formula & system & theory & remark & ground-state q_Bader(C) [e] & net Bader charge of the core-ionized carbon atom, core-hole charge included [e] & Bader electrons gained by the adsorbate upon core-hole creation (overestimates the charge transfer) \\
\hline
silanol-terminated SiO₂ (α-cristobalite, (101) face) with 4.9 single ≡Si–OH sites per nm² & C atom (in C7H9MgO3; bonded to H and 2 C; C-C 1.37 to 1.50 Å) of the adsorbed product of the step O-Mg(EtCp)* + O3 → O-Mg(EtCpO3)* (earlier: Mg(EtCp)2 binds at O-H and loses EtCp as EtCpH), adsorbed at a surface density of 0.61 × 10¹⁴ per cm² & r2SCAN on r2SCAN+rVV10 geometries & the product may have lower forms & -0.05 & -1.24 & 0.12 \\